Simulation summary

At the transition-state theory on HSE06-D3(BJ)//r2SCAN+rVV10 level, bis(cyclopentadienyl)cobalt adsorbed on a full inhibitor layer of (dimethylamino)trimethylsilane (bound by SiMe3(NMe2) + H* → SiC3H9* + C2H7N; 0.7 per nm²) on methylated a-SiO₂ (SiOCH model) with 2.8 Si-CH₃ and 1.4 OH per nm² (1.45 nm² periodic slab, gas held at 10 Pa) (remark: not checked against measurements; one patch of a glass that a learned potential made; the slab may have a lower form; with estimated vibrations) shows a lg θeq for molecular adsorption at 250 °C, with no reactions considered of -6.6.